{"formula": "MnPt6Ni", "sg": "P4/mmm", "xc": "GGA-PBEsol", "compression modulus [GPa]": 257}
{"formula": "C2H3N", "sg": "P21/c", "case": "at 3 GPa", "xc": "HSE06+D3(BJ)", "lowest zone-center optical phonon frequency (negative if imaginary) [1/cm]": 94.33}